crystal & symmetry & functional & result \\
\hline
K3Ta2AsSe11 & Cc, monoclinic & HSE06 hybrid DFT & calculated lowest direct bandgap 2.02 eV; calculated band gap with SOC 1.93 eV; calculated SOC-corrected minimum direct gap 1.97 eV \\
C14H17BF2N4 & P-1 & HSE06 hybrid DFT & calculated lowest direct bandgap 1.44 eV; calculated band gap with SOC 1.42 eV \\
MgV2O6 & C2/c, monoclinic & HSE06 hybrid DFT & calculated lowest direct bandgap 4.49 eV; calculated band gap with SOC 4.44 eV \\
BaLa2S4 & I-42d, tetragonal & HSE06 hybrid DFT & calculated lowest direct bandgap 3.05 eV; calculated band gap with SOC 3.01 eV \\